DFT results

At the PET-MAD-S 1.6 (machine-learned potential) level, BeCd6Se5Te2 (space group R3m) shows a volume of 28.8 Å³/atom.